Calculated properties

CrWB8 (Pmmm) by r2SCAN meta-GGA -> volume 8.0 Å³/atom